[PBEsol on HSE06 geometries] ZrSiO4 (zirconium orthosilicate) in I41/amd, F_{O}-H_{i}, charge +1, spin 1/2, about C1 symmetry, nucleus: O with 1 Si at 1.62 Å and 2 Zr at 2.13 to 2.27 Å, 2.27 Å from the atom with the most spin (remark: this charge is never the stable one): isotropic ¹⁷O hyperfine constant A_iso = 1.83 MHz, axial component of the ¹⁷O hyperfine tensor, (A∥ − A_iso)/2 = -0.92 MHz, eQV_zz/h at the ¹⁷O nucleus = -2.50 MHz, atomic spin population (Voronoi partitioning) = 0.014 electrons
[r2SCAN+rVV10 on r2SCAN geometries] clean Cu(111) surface, one impact of a neutral 5 eV Cl atom, at normal incidence, lateral offsets 0.71 Å and 1.90 Å from two Cu atoms at the top, surface at 0 K, at F_max on the projectile (remark: not checked against measurements; one trajectory, not a mean): relative potential energy (reference: substrate at rest, projectile far from the surface) = 1.28 eV
[r2SCAN+rVV10//rev-vdW-DF2] HCOOH* → COOH* + H* on Rh(111) precovered with 1.3 hfac nm⁻², 1.57 nm² cell, hfac: hexafluoroacetylacetonate (remark: the same calculation in rev-vdW-DF2 missed its lab check on clean surfaces' barriers; any barrier to entering the layer is left out; the slab's lower magnetic state isn't used): energy of the activated complex relative to the reactant in the gas phase = -0.67 eV
[PBEsol ΔSCF on r2SCAN+rVV10 geometries] fluorinated monoclinic HfO2(-111) surface (18.3 F/nm²), C atom (bonded to 3 H and C; one of 4 alike) of intact adsorbed SiH3(NiPr2), adsorbate coverage of 0.76 per nm² (remark: its lab check passed, but had no case like this; the surface is metastable, as it has a lower form; a bond of the surface opens): C 1s BE (vs. E_vac of the adsorbate-free surface, one-point calibration to experiment) = 290.07 eV
[HSE06 hybrid DFT] an O vacancy with 2 La in place of 2 Hf beside it near the interface of amorphous HfO2 on amorphous SiO2, 1.2 Å into the amorphous HfO2 from interface 1 (remark: one site in one model): spin-only total magnetic moment of the supercell, charge state 0 = 0.00 μB
[PBEsol ΔSCF on r2SCAN geometries] HfZrO4 (hafnium zirconate) in Pc, Mg_{Hf}-Ti_{Hf}, polar orthorhombic phase, Hf and Zr in alternate (001) planes, charge 0, atom: O with 1 O at 1.50 Å, 1 Mg at 2.03 Å and 2 Zr at 2.34 to 2.36 Å, 2.0 Å from the defect (remark: such values missed their lab check; less sure, as charge may have moved towards the hole): O 1s BE shift referenced to the same crystallographic site in the pristine host = 1.95 eV, O 1s XPS chemical shift vs. the mean of all oxygen sites in the defect-free crystal = 2.17 eV
[PBEsol on HSE06 geometries] monoclinic zirconium oxide in P21/c, C_{O}-Si_{Zr}, charge -1, spin 1/2, on the O site with 4 Zr at a mean 2.21 Å, about C1 symmetry, nucleus: Zr with 6 O at 2.07 to 2.31 Å and 1 C at 2.57 Å, 2.57 Å from the atom with the most spin (remark: this charge is never the stable one; the isotropic part lacks core polarization): ⁹¹Zr dipolar hyperfine term T (A∥ = a_iso + 2T) = -2.20 MHz
[RPBE//rev-vdW-DF2] elementary step Ir(acac)(CO)2* → Ir(CH3C(O)CC(CH3)O)(CO)2* + H* on NH-precovered Ir(111) (5.6 NH/nm²), 1.61 nm² cell, acac: acetylacetonate (remark: the layer has a lower arrangement that the search missed; the barrier may be far too high, as the path may not begin at the reactant's lowest pose; the layer rearranges into a higher form than its reference, and a lower one may exist; the search may have missed a lower arrangement of the layer): activation energy from the adsorbed reactant = 1.87 eV, energy of the activated complex relative to the reactant in the gas phase = 1.78 eV
[r2SCAN with semicore states] amorphous In-Zn oxide (In:Zn = 2:1), Zn atom (bonded to 4 O at 1.94 to 2.16 Å), defect-free, quenched sample 7 (remark: such values missed their lab check; a learned potential made the glass): ⁶⁷Zn quadrupole coupling C_Q (eQV_zz/h) = 25.6 MHz
[HISS + one-dimensional multiphonon theory with HSE06 coupling] hexagonal La2O3 in P-3m1, C on La's site, net spin 1 μB at charge +2 and 0 μB at charge +1 (remark: the same atoms are lower as another defect; the host also self-traps holes; such values missed their lab check badly, and real capture can be far faster): direct nonradiative multiphonon hole capture cross section at T = 300 K, initial charge state +1 = 1.6e-16 cm²
[r2SCAN+rVV10//rev-vdW-DF2] the reaction H2* → 2 H* on Ru(0001) precovered with 6.9 Cl per nm², 1.02 nm² cell (remark: not checked against measurements): ΔE_rxn (species adsorbed separately) = -0.74 eV
[GGA-PBEsol] p(2×2) asymmetric-dimer phase of bare Ge(100), band of the rock of CH3 bonded to Si (mixed with the antisymmetric Si-C stretch of CH3 bonded to Si; the 2nd highest in wavenumber of 3 such; 2 modes per cell) at the reacting site after the step SiMe3(NMe2) → SiMe3* + NMe2*, A_cell = 1.3 nm² (remark: not checked against measurements; the product may have lower forms; rough, from few k-points): IIR per cell (in-plane, x + y) = 3.9 km/mol
[HSE06 + one-dimensional multiphonon theory] rutile germanium oxide in P42/mnm, Mn_{Ge} center, spin magnetic moments of 3 and 4 μB in charge states 0 and -1, respectively (remark: a lower electronic state was found; such values missed their lab check badly, and real capture can be far faster): direct non-radiative multiphonon capture cross-section for electrons at 300 K, defect initially in charge state 0 = 6.6e-16 cm², direct non-radiative multiphonon capture cross-section for electrons at 150 K, defect initially in charge state 0 = 9.7e-16 cm², direct non-radiative multiphonon capture cross-section for electrons at 450 K, defect initially in charge state 0 = 5.1e-16 cm², Cn (300 K, direct multiphonon capture, defect charge q = 0 before capture) = 1.5e-08 cm³/s, Ea of the electron capture cross section around 300 K, defect initially in charge state 0 = -0.02 eV
[LAK with a full core hole on r2SCAN geometries] amorphous indium zinc oxide with an atomic In:Zn ratio of 1:2, O atom (neighbours Zn at 1.97 Å (which has 4 O), Zn at 2.03 Å (4 O), In at 2.11 Å (5 O), In at 2.31 Å (6 O); 2.23 Å from the defect) at an O vacancy (charge +2; the missing O was bonded to 2 In and 2 Zn; nearest metals Zn at 1.7 Å, In at 2.2 Å, In at 2.3 Å, Zn at 2.9 Å and Zn at 3.2 Å) (remark: such values missed their lab check; a learned potential made the glass): shift in the O K-edge absorption threshold with respect to the same atom without the defect = -0.10 eV, O K-edge XAS spectral centroid relative to that of the same atom in the absence of the defect = -0.17 eV
[ωB97X-D3(BJ)] the reactant complex of the gas-phase insertion TaH3Cp2 + SiHCl → TaH2(SiH2Cl)Cp2, singlet: ΔS(298 K, 1 bar) relative to separated reactants = -167.1 J/(mol K), Hirshfeld fragment charge (first reactant) = 0.30 e
[r2SCAN+rVV10] a-As2Se3, one He atom (remark: not checked against measurements; a learned potential made the glass; in some cells a lower path may be missing, or the top is approximate, as no saddle converged): median activation energy of permeability for 5 model cells (peak of the lowest-barrier path across the glass, gas-phase reference) = 0.48 eV, zero-point-corrected permeation barrier (maximum along the most favorable pathway through the glass, referenced to the isolated gas-phase species, median of 5 simulation cells) = 0.53 eV, median diffusion barrier over 5 cells (highest point on the lowest-barrier path through the glass, relative to the lowest-energy site) = 0.44 eV, diffusion barrier height ΔE‡ + ΔZPE (highest point of the easiest path through the glass minus the lowest site, median of 5 cells) = 0.46 eV